| Formula | Space group | Method | Density of states N(E) averaged over approximately E_F ± 0.2 eV [states/eV per atom] | Voigt–Reuss–Hill shear modulus [GPa] | Young's modulus (Voigt–Reuss–Hill average) [GPa] | Second-order elastic constant C11 [GPa] | Second-order elastic constant C12 [GPa] | Second-order elastic constant C13 [GPa] |
|---|---|---|---|---|---|---|---|---|
| RhNi3Zn4 | P4/mmm | r2SCAN meta-GGA | 0.290 | 71.24 | 188.4 | 306.5 | 68.99 | 153.5 |